Compound & Space group & Functional & Theoretical Eg (incl. any SOC shift) − STH level depth [eV] \\
\hline
rock-salt BaO & Fm-3m & derived from HSE06, and from the study of self-trapping (r²SCAN+rVV10, with the carrier's self-interaction removed), with any spin-orbit correction & 2.08 \\